We ran DFT (r2SCAN) on Ca4Ir8As7 (P21/m) and found that its ω_p is 2.11 eV, its rms Fermi velocity ⟨v_F²⟩^(1/2) is 2.66 ×10⁵ m/s, its figure of merit ρ_0λ is 32.5 ×10⁻¹⁶ Ω m², its lowest plasma frequency ω_p is 1.24 eV, its ω_p,max is 2.89 eV and its ρλ product along the best axis is 19.2 ×10⁻¹⁶ Ω m².

When Po (Pm-3m) is calculated with r2SCAN+rVV10, the ω_p is 11.02 eV, the rms Fermi velocity ⟨v_F²⟩^(1/2) is 17.4 ×10⁵ m/s and the figure of merit ρ_0λ is 7.08 ×10⁻¹⁶ Ω m².

When La₆Pd₁₃Cd₄ (Im-3m) is calculated with DFT (r2SCAN), the ω_p is 2.65 eV, the rms Fermi velocity ⟨v_F²⟩^(1/2) is 4.30 ×10⁵ m/s and the figure of merit ρ_0λ is 31.0 ×10⁻¹⁶ Ω m².

When Pd₉ZnIn₂ (P4/mmm) is calculated with DFT (r2SCAN), the ω_p is 5.00 eV, the rms Fermi velocity ⟨v_F²⟩^(1/2) is 4.21 ×10⁵ m/s, the figure of merit ρ_0λ is 10.2 ×10⁻¹⁶ Ω m², the lowest plasma frequency ω_p is 4.88 eV, the ω_p,max is 5.07 eV and the ρλ product along the best axis is 10.0 ×10⁻¹⁶ Ω m².

When YCr₆Si₆ (Amm2) is calculated with DFT (r2SCAN), the ω_p is 1.71 eV, the rms Fermi velocity ⟨v_F²⟩^(1/2) is 1.91 ×10⁵ m/s, the figure of merit ρ_0λ is 36.5 ×10⁻¹⁶ Ω m², the lowest plasma frequency ω_p is 1.23 eV, the ω_p,max is 2.04 eV and the ρλ product along the best axis is 27.0 ×10⁻¹⁶ Ω m².

We ran DFT (r2SCAN) on BaZn₅Ga₇ (Imm2) and found that its ω_p is 6.12 eV, its rms Fermi velocity ⟨v_F²⟩^(1/2) is 9.16 ×10⁵ m/s, its figure of merit ρ_0λ is 12.8 ×10⁻¹⁶ Ω m², its lowest plasma frequency ω_p is 5.76 eV, its ω_p,max is 6.35 eV and its ρλ product along the best axis is 11.9 ×10⁻¹⁶ Ω m².

We ran DFT (r2SCAN) on LaInGa₂ (P4/mmm) and found that its ω_p is 5.80 eV, its rms Fermi velocity ⟨v_F²⟩^(1/2) is 8.31 ×10⁵ m/s, its figure of merit ρ_0λ is 12.8 ×10⁻¹⁶ Ω m², its lowest plasma frequency ω_p is 5.45 eV, its ω_p,max is 6.46 eV and its ρλ product along the best axis is 10.3 ×10⁻¹⁶ Ω m².

When CsTc(PO4)2 (R-3) is calculated with DFT (r2SCAN), the ω_p is 0.65 eV, the rms Fermi velocity ⟨v_F²⟩^(1/2) is 1.13 ×10⁵ m/s, the figure of merit ρ_0λ is 165 ×10⁻¹⁶ Ω m², the lowest plasma frequency ω_p is 0.03 eV, the ω_p,max is 0.79 eV and the ρλ product along the best axis is 110 ×10⁻¹⁶ Ω m².

When VCo₃ (P6₃/mmc) is calculated with DFT (r2SCAN), the ω_p is 2.80 eV, the rms Fermi velocity ⟨v_F²⟩^(1/2) is 2.12 ×10⁵ m/s, the figure of merit ρ_0λ is 17.2 ×10⁻¹⁶ Ω m², the lowest plasma frequency ω_p is 2.43 eV, the ω_p,max is 2.96 eV and the ρλ product along the best axis is 16.9 ×10⁻¹⁶ Ω m².

When Au₅In (C2/m) is calculated with DFT (r2SCAN), the ω_p is 8.13 eV, the rms Fermi velocity ⟨v_F²⟩^(1/2) is 12.7 ×10⁵ m/s, the figure of merit ρ_0λ is 9.66 ×10⁻¹⁶ Ω m², the lowest plasma frequency ω_p is 8.06 eV, the ω_p,max is 8.24 eV and the ρλ product along the best axis is 9.35 ×10⁻¹⁶ Ω m².

When Hf4SiC2P (P-6m2) is calculated with DFT (r2SCAN), the ω_p is 3.39 eV, the rms Fermi velocity ⟨v_F²⟩^(1/2) is 4.55 ×10⁵ m/s, the figure of merit ρ_0λ is 20.9 ×10⁻¹⁶ Ω m², the lowest plasma frequency ω_p is 1.99 eV, the ω_p,max is 3.91 eV and the ρλ product along the best axis is 16.4 ×10⁻¹⁶ Ω m².

We ran DFT (r2SCAN) on Sm-type Y (R-3m) and found that its ω_p is 2.68 eV, its rms Fermi velocity ⟨v_F²⟩^(1/2) is 3.46 ×10⁵ m/s, its figure of merit ρ_0λ is 24.2 ×10⁻¹⁶ Ω m², its lowest plasma frequency ω_p is 1.44 eV, its ω_p,max is 3.13 eV and its ρλ product along the best axis is 18.0 ×10⁻¹⁶ Ω m².

We ran DFT (r2SCAN) on Mn₂SnS₄ (P2/m) and found that its ω_p is 2.11 eV, its rms Fermi velocity ⟨v_F²⟩^(1/2) is 4.21 ×10⁵ m/s, its figure of merit ρ_0λ is 52.9 ×10⁻¹⁶ Ω m², its lowest plasma frequency ω_p is 1.91 eV, its ω_p,max is 2.22 eV and its ρλ product along the best axis is 47.0 ×10⁻¹⁶ Ω m².

We ran DFT (r2SCAN) on Ba₆PdAg (R-3) and found that its ω_p is 1.82 eV, its rms Fermi velocity ⟨v_F²⟩^(1/2) is 2.83 ×10⁵ m/s, its figure of merit ρ_0λ is 45.4 ×10⁻¹⁶ Ω m², its lowest plasma frequency ω_p is 1.55 eV, its ω_p,max is 2.26 eV and its ρλ product along the best axis is 31.0 ×10⁻¹⁶ Ω m².

When CaRuAl4Si2 (P4/mmm) is calculated with DFT (r2SCAN), the ω_p is 3.87 eV, the rms Fermi velocity ⟨v_F²⟩^(1/2) is 6.27 ×10⁵ m/s, the figure of merit ρ_0λ is 21.7 ×10⁻¹⁶ Ω m², the lowest plasma frequency ω_p is 3.84 eV, the ω_p,max is 3.88 eV and the ρλ product along the best axis is 21.6 ×10⁻¹⁶ Ω m².

We ran r2SCAN+rVV10 on Ba₂MgPd₄Bi₃ (P-4m2) and found that its ω_p is 3.63 eV, its rms Fermi velocity ⟨v_F²⟩^(1/2) is 5.06 ×10⁵ m/s, its figure of merit ρ_0λ is 20.5 ×10⁻¹⁶ Ω m², its lowest plasma frequency ω_p is 2.28 eV, its ω_p,max is 4.14 eV and its ρλ product along the best axis is 15.9 ×10⁻¹⁶ Ω m².

We ran DFT (r2SCAN) on La₂Pd₃Zn₄Ga (P-4m2) and found that its ω_p is 3.98 eV, its rms Fermi velocity ⟨v_F²⟩^(1/2) is 4.64 ×10⁵ m/s, its figure of merit ρ_0λ is 15.8 ×10⁻¹⁶ Ω m², its lowest plasma frequency ω_p is 2.56 eV, its ω_p,max is 4.53 eV and its ρλ product along the best axis is 12.2 ×10⁻¹⁶ Ω m².

We ran r2SCAN+rVV10 on CuIn2Se3S (P1) and found that its ω_p is 2.45 eV, its rms Fermi velocity ⟨v_F²⟩^(1/2) is 2.84 ×10⁵ m/s, its figure of merit ρ_0λ is 24.5 ×10⁻¹⁶ Ω m², its lowest plasma frequency ω_p is 2.28 eV, its ω_p,max is 2.59 eV and its ρλ product along the best axis is 21.9 ×10⁻¹⁶ Ω m².

We ran r2SCAN+rVV10 on NbTe₂ (R3m) and found that its ω_p is 1.67 eV, its rms Fermi velocity ⟨v_F²⟩^(1/2) is 2.65 ×10⁵ m/s, its figure of merit ρ_0λ is 51.4 ×10⁻¹⁶ Ω m², its lowest plasma frequency ω_p is 1.01 eV, its ω_p,max is 1.91 eV and its ρλ product along the best axis is 37.4 ×10⁻¹⁶ Ω m².

When IrGe2 (I4/mcm) is calculated with DFT (r2SCAN), the ω_p is 5.50 eV, the rms Fermi velocity ⟨v_F²⟩^(1/2) is 7.91 ×10⁵ m/s, the figure of merit ρ_0λ is 13.8 ×10⁻¹⁶ Ω m², the lowest plasma frequency ω_p is 4.79 eV, the ω_p,max is 5.82 eV and the ρλ product along the best axis is 12.6 ×10⁻¹⁶ Ω m².

When La₈As₃Se₅ (R-3m) is calculated with r2SCAN+rVV10, the ω_p is 4.04 eV, the rms Fermi velocity ⟨v_F²⟩^(1/2) is 6.44 ×10⁵ m/s, the figure of merit ρ_0λ is 20.2 ×10⁻¹⁶ Ω m², the lowest plasma frequency ω_p is 3.92 eV, the ω_p,max is 4.10 eV and the ρλ product along the best axis is 19.7 ×10⁻¹⁶ Ω m².

When Ti4C2As (Cmcm) is calculated with DFT (r2SCAN), the ω_p is 2.71 eV, the rms Fermi velocity ⟨v_F²⟩^(1/2) is 3.10 ×10⁵ m/s, the figure of merit ρ_0λ is 22.0 ×10⁻¹⁶ Ω m², the lowest plasma frequency ω_p is 2.18 eV, the ω_p,max is 3.37 eV and the ρλ product along the best axis is 14.2 ×10⁻¹⁶ Ω m².

When MgAgAu₂ (Fm-3m) is calculated with DFT (r2SCAN), the ω_p is 8.59 eV, the rms Fermi velocity ⟨v_F²⟩^(1/2) is 13.7 ×10⁵ m/s and the figure of merit ρ_0λ is 9.17 ×10⁻¹⁶ Ω m².

When BaSrCa₂In₂ (P-3m1) is calculated with DFT (r2SCAN), the ω_p is 2.06 eV, the rms Fermi velocity ⟨v_F²⟩^(1/2) is 2.89 ×10⁵ m/s, the figure of merit ρ_0λ is 36.3 ×10⁻¹⁶ Ω m², the lowest plasma frequency ω_p is 1.97 eV, the ω_p,max is 2.23 eV and the ρλ product along the best axis is 29.8 ×10⁻¹⁶ Ω m².

When ordered Ga₀.₇Al₀.₃ (P-1) is calculated with DFT (r2SCAN), the ω_p is 7.62 eV, the rms Fermi velocity ⟨v_F²⟩^(1/2) is 11.1 ×10⁵ m/s, the figure of merit ρ_0λ is 10.1 ×10⁻¹⁶ Ω m², the lowest plasma frequency ω_p is 7.35 eV, the ω_p,max is 7.93 eV and the ρλ product along the best axis is 9.49 ×10⁻¹⁶ Ω m².

When MgZrAu₂ (Fm-3m) is calculated with DFT (r2SCAN), the ω_p is 5.49 eV, the rms Fermi velocity ⟨v_F²⟩^(1/2) is 7.04 ×10⁵ m/s and the figure of merit ρ_0λ is 12.1 ×10⁻¹⁶ Ω m².

We ran DFT (r2SCAN) on Mn₃Sb₂ (R-3m) and found that its ω_p is 2.12 eV, its rms Fermi velocity ⟨v_F²⟩^(1/2) is 2.72 ×10⁵ m/s, its figure of merit ρ_0λ is 32.2 ×10⁻¹⁶ Ω m², its lowest plasma frequency ω_p is 1.62 eV, its ω_p,max is 2.33 eV and its ρλ product along the best axis is 27.0 ×10⁻¹⁶ Ω m².

When Cs2Ce4Cu4S9 (C2/m) is calculated with DFT (r2SCAN), the ω_p is 0.41 eV, the rms Fermi velocity ⟨v_F²⟩^(1/2) is 0.88 ×10⁵ m/s, the figure of merit ρ_0λ is 495 ×10⁻¹⁶ Ω m², the lowest plasma frequency ω_p is 0.01 eV, the ω_p,max is 0.59 eV and the ρλ product along the best axis is 230 ×10⁻¹⁶ Ω m².

When Ca₂PdP₃ (P2₁/c) is calculated with DFT (r2SCAN), the ω_p is 1.88 eV, the rms Fermi velocity ⟨v_F²⟩^(1/2) is 2.65 ×10⁵ m/s, the figure of merit ρ_0λ is 40.2 ×10⁻¹⁶ Ω m², the lowest plasma frequency ω_p is 1.31 eV, the ω_p,max is 2.40 eV and the ρλ product along the best axis is 28.1 ×10⁻¹⁶ Ω m².

We ran DFT (r2SCAN) on CaCu₂Al₃ (Cmcm) and found that its ω_p is 3.11 eV, its rms Fermi velocity ⟨v_F²⟩^(1/2) is 6.27 ×10⁵ m/s, its figure of merit ρ_0λ is 34.2 ×10⁻¹⁶ Ω m², its lowest plasma frequency ω_p is 2.22 eV, its ω_p,max is 3.62 eV and its ρλ product along the best axis is 26.9 ×10⁻¹⁶ Ω m².

We ran DFT (r2SCAN) on Ni₃IrZn₄ (Pmmm) and found that its ω_p is 4.57 eV, its rms Fermi velocity ⟨v_F²⟩^(1/2) is 6.18 ×10⁵ m/s, its figure of merit ρ_0λ is 16.0 ×10⁻¹⁶ Ω m², its lowest plasma frequency ω_p is 4.27 eV, its ω_p,max is 4.87 eV and its ρλ product along the best axis is 13.0 ×10⁻¹⁶ Ω m².

We ran DFT (r2SCAN) on Sc₂Cr₄Co₃C₃ (C2/c) and found that its ω_p is 2.36 eV, its rms Fermi velocity ⟨v_F²⟩^(1/2) is 1.89 ×10⁵ m/s, its figure of merit ρ_0λ is 18.1 ×10⁻¹⁶ Ω m², its lowest plasma frequency ω_p is 1.29 eV, its ω_p,max is 2.81 eV and its ρλ product along the best axis is 13.1 ×10⁻¹⁶ Ω m².